A Ta substitutional on Li (Ta_Li) in trigonal LN was studied in r2SCAN with HSE06 band edges (remark: further charges may be stable), where its number of unpaired spins in charge state +4 equals 0.00 and its number of unpaired spins in charge state +3 equals 1.
Within r2SCAN with HSE06 band edges, Al on Zn's site in K3Zn2F7 (I4/mmm) (remark: further charges may be stable) is found to have a number of unpaired spins in charge state +1 of 0.00 and a number of unpaired spins in charge state 0 of 1.
V on Zr's site in BaZrN2 (P4/nmm) was studied in r2SCAN with HSE06 band edges (remark: further charges may be stable), where its number of unpaired spins in charge state +1 equals 0.00 and its number of unpaired spins in charge state 0 equals 1.
Pb on Bi's site in Bi3Ga5O12 (Ia-3d) was studied in r2SCAN with HSE06 band edges, where its number of unpaired spins in charge state +1 equals 0.00, its number of unpaired spins in charge state 0 equals 1 and its number of unpaired spins in charge state -1 equals 0.00.